Computed values

* monoclinic Gd2GeO5 (space group P21/c, #14): r²SCAN cell volume per atom 13.7 Å3/atom
* Ac2W2O7 (space group I41/a): r2SCAN+U total magnetic moment per atom 0.36 μ_B/atom
* rhombohedral SmFeO3 (samarium ferrite) (space group R3c, #161): r²SCAN (remark: 4f levels left out) theoretical bandgap energy 1.85 eV; vs experiment: SmFeO3 (Pnma): optical gap 2.06 eV
* monoclinic Hf3O5 (hafnium oxide) (space group P21/c, #14): r²SCAN volumetric mass density 10.22 g/cm3, E_compound − E_competing phases 88 meV atom⁻¹, E_coh per atom 7.64 eV per atom, electronic DOS g(EF) 0.11 per eV per atom
* monoclinic ZrNbMoN5 (zirconium niobium molybdenum nitride) (space group P21, #4): r²SCAN theoretical bandgap energy 1.12 eV
* Ti4O3N2 (space group Pmmn): r²SCAN total magnetic moment per atom 0.00 μ_B/atom
* tetragonal CuAlS2 (copper aluminium disulphide) (space group P-42m, #111): r²SCAN compression modulus 36 GPa; vs experiment: CuAlS2 (chalcopyrite, I-42d): bulk modulus 94 GPa
* orthorhombic Cr2Co4P3 (chromium cobalt phosphide) (space group Pnma, #62): r2SCAN+DMFT at 600 K with a fixed double counting minimum of the magnetic-ion character at the VBM and at the CBM (DMFT, 0 if gapless or if the gap is set by a wide band) 0.00 %
* hexagonal SrMn2Ge (strontium manganese germanide) (space group P63/mmc, #194): r²SCAN cell volume per atom 23.1 Å3/atom
* hexagonal TiNb3Se6 (titanium niobium selenide) (space group P6322, #182), double counting: fixed, bands: r2scan, kelvin: 600: r2SCAN+DMFT at 600 K with a fixed double counting, paramagnetic gap in the paramagnetic DMFT spectral function 0.0 eV, maximum single-axis long-lived local moment of the paramagnetic phase from DMFT 1.00 μB, largest single-axis instantaneous local moment from dynamical mean-field theory 1.67 μB
* hexagonal Co2Rh intermetallic (space group P63/mmc, #194), (10-10) surface plane: r²SCAN WF 4.70 eV
* orthorhombic MgScAlSe4 (magnesium scandium aluminum selenide) (space group Imma, #74): r²SCAN theoretical bandgap energy 0.97 eV
* tetragonal LiMnSb (lithium manganese antimonide) (space group P4/nmm, #129): r2SCAN+rVV10 largest local moment 4.21 μB, net magnetization 0.00 T, energy of the lowest non-ferromagnetic order relative to the ferromagnetic state -305.4 meV per magnetic atom
* orthorhombic Mn2Ir intermetallic (space group Cmcm, #63): r²SCAN E_compound − E_competing phases -9 meV atom⁻¹, electronic DOS g(EF) 0.45 per eV per atom
* orthorhombic Ru2VO4F2 (space group Pmn21, #31): r2SCAN+U heat of formation -1.87 eV per atom
* tetragonal ZrNbFe2Co2AlSn (space group P-4m2, #115): r2SCAN+rVV10 largest local moment 1.69 μB, net magnetization 0.00 T, Fermi-level spin polarization magnitude 0.00 %, energy of the lowest non-ferromagnetic order relative to the ferromagnetic state -112 meV per magnetic atom
* LaMg2MnGaP4 (space group P21/c): r2SCAN+rVV10 heat of formation -0.81 eV per atom
* Sr4ScO5 (space group I4/m): r²SCAN (remark: the magnetic order is undecided) largest local moment 0.02 μB, net magnetization 0.05 T, Fermi-level spin polarization magnitude 5 %
* rock-salt strontium monoxide (space group Fm-3m, #225): r²SCAN total magnetic moment per atom 0.00 μ_B/atom
* hexagonal SrAuSb (strontium gold antimonide) (space group P63/mmc, #194): r2SCAN+rVV10 volumetric mass density 8.13 g/cm3, E_compound − E_competing phases -133 meV atom⁻¹, E_coh per atom 3.85 eV per atom, electronic DOS g(EF) 0.03 per eV per atom
* tetragonal CaMn6SiO12 (space group I41/acd, #142): r2SCAN+U volumetric mass density 4.59 g/cm3, E_compound − E_competing phases -12 meV atom⁻¹; vs experiment: density 4.65 g/cm³ (neltnerite, X-ray cell)
* tetragonal Ti8Co2CuC8 (titanium cobalt copper carbide) (space group P4/nmm, #129): r²SCAN compression modulus 240 GPa
* orthorhombic W2MnB4 (tungsten manganese boride) (space group Immm, #71): r²SCAN volumetric mass density 11.65 g/cm3, E_compound − E_competing phases 106 meV atom⁻¹, E_coh per atom 6.58 eV per atom, electronic DOS g(EF) 0.32 per eV per atom
* cubic Ba2RuTaO6 (barium ruthenium tantalum oxide) (space group Fm-3m, #225): HSE theoretical bandgap energy 0.44 eV